Calculated properties

Q: What does ωB97M-V//ωB97X-D3(BJ) give for the gas-phase dissociation SiCl2(PH3)⁻ (in loosely held pieces) → SiCl(PH3) + Cl⁻ (remark: not checked against measurements)?
A: The dissociation energy at 0 K is 1.64 eV.

Task: estimate the HSE06 ΔSCF result for an N atom (bonded to 4 Ga at 1.91 to 1.97 Å; 2.4 Å from the defect's centre; 6.1 Å into the GaN from the interface at the N face (000-1) of GaN) at interstitial H (charge -1; 5.5 Å into the GaN from the interface at the Ga face (0001) of GaN) in a stack of fully strained Al₀.₂₅Ga₀.₇₅N on (0001) GaN (remark: atoms' shifts narrowly missed their lab check; one small model of the interface; the alloy is an ordered stand-in).
Answer: N 1s core-level shift relative to the mean binding energy inside defect-free GaN -0.81 eV

Q: What does DFT (r2SCAN) give for one N atom replacing one O atom in amorphous In-Ga-Zn oxide (In:Ga:Zn atomic ratio 2:1:2) (charge -1, as a nitride ion, with N bonded to Ga at 1.82 Å, Zn at 1.94 Å, In at 2.08 Å) (remark: a learned potential made the glass)?
A: The harmonic frequency of the defect's highest localized mode with the host clamped is 715 cm^-1 and the Bader partial charge on that nitrogen is -1.53 e.

Task: estimate the ωB97M-V//ωB97X-D3(BJ) result for the gas-phase dissociation i-C3F7OCH3⁺ → CH3OCFCF3⁺ + CF3 (parent molecule: heptafluoroisopropyl methyl ether) (remark: not checked against measurements).
Answer: dissociation energy at 0 K 0.37 eV

Task: estimate the rev-vdW-DF2 result for the band of the Al-O stretch of OH bonded to Al (one mode per cell) on (10-10) surface of AlN with one OH group bonded to each outermost aluminum and one hydrogen atom to each outermost nitrogen (0.9 nm² cell) (remark: not checked against measurements).
Answer: IR intensity per cell from the dynamic dipole normal to the surface 320 km/mol

Task: estimate the r2SCAN ΔSCF on r2SCAN+rVV10 geometries result for a C atom (bonded to 3 H and Hf) of intact adsorbed HfCp2Me2 on p(2×1)-O/Mo(110) (0.5 ML, threefold hollow) (coverage 0.89 per nm²) (remark: not checked against measurements; at best metastable, as a reacted form is lower; the hole is probably overscreened in this small cell).
Answer: core-level C 1s binding-energy shift (relative to C bonded to 3 H and Hf in gaseous HfCp2Me2, after adding the adsorbate-free surface's work function) 0.32 eV and final-state (screening) part of the C 1s shift (relative to C bonded to 3 H and Hf in gaseous HfCp2Me2, after adding the adsorbate-free surface's work function) -1.50 eV

Q: What does r2SCAN+rVV10 give for wurtzite AlN with Mg on 8.33% of the cation sites and V on 4.17% of the cation sites (stress-free, one quasi-random Al42Mg4V2N48 cell) (remark: this method missed its lab check)?
A: The ε∞ perpendicular to c is 4.52 and the optical dielectric constant along the c-axis is 4.75.

Q: What does r2SCAN+rVV10 give for coherently strained Os on Ir(100)?
A: The in-plane misfit strain with respect to fcc (100) of the same atomic volume (positive in tension) is 0.4 %.